formula, symmetry, system, theory, result
Sc3FeSi3, C2/m, "(100) surface, ending in half a plane of Sc over half a plane of Si, half a plane of Si, half a plane of ScFe, half a plane of ScFe, half a plane of Si, Si, Sc, half a plane of Si, half a plane of Sc and Sc", r²SCAN, surface energy σ 1.69 J/m2
Sc2(SeO3)2(SeO4), "P21/c, #14", "C dopant on an O site (C_O), 4e site (0.27, 0.72, 0.88), in equilibrium with the decomposition products of the host", r2SCAN with HSE06 band edges, E_form (EF at midgap) 4.38 eV
Cu2MgSiSeS3, Cm, P on Si's site, r2SCAN with HSE06 band edges, ZPL energy for hole capture by the 0 charge state 1.56 eV; reorganization energy for hole capture by the q = 0 defect 0.39 eV; average vibrational quantum for hole capture by a center of charge 0 31 meV; lower-bound estimate of the Huang–Rhys parameter S for hole trapping in charge state 0 12.4; classical barrier for nonradiative hole capture in charge state 0 0.90 eV; luminescence band maximum for radiative capture of a hole by the defect with charge 0 1.18 eV
anti-La2O3-type Mg3Sb2, -, "Zn dopant on a Mg site (Zn_Mg), Wyckoff position 2d (1/3, 2/3, 0.37), most favorable growth conditions for the defect", r2SCAN+rVV10 with HSE06 band edges, E_form (EF at midgap) 0.00 eV